r2SCAN+rVV10 gives alpha″-cadmium arsenide a partial DOS of Cd 4d states at EF per eV and Cd atom of 0.00, a partial DOS of As 4s states at EF per eV and As atom of 0.00 and a partial DOS of As 4p states at EF per eV and As atom of 0.007.
r2SCAN meta-GGA gives Mg2MnPd9 (P4/mmm) a compression modulus of 148 GPa.